DFT results

r2SCAN+U gives Li6NiCo2O6F3 (C2/m) (remark: the magnetic order is undecided) a largest atomic moment of 0.98 μB, a magnetisation of 0.08 T and a lead of parallel spins over the best other order of 0.0 meV per magnetic atom.
r2SCAN predicts that Ba8Ge (Fm-3m) has a largest atomic moment of 0.10 μB, a magnetisation of 0.03 T and a size of the spin polarisation at Fermi level of 46 %.
r2SCAN gives Rh3Be (P4/mmm) (remark: the magnetic order is undecided) a largest atomic moment of 0.17 μB and a size of the spin polarisation at Fermi level of 11 %.
r2SCAN+U predicts that Li2CrO2F (P-3m1) has a largest atomic moment of 2.41 μB, a magnetisation of 0.00 T and a lead of parallel spins over the best other order of -49 meV per magnetic atom.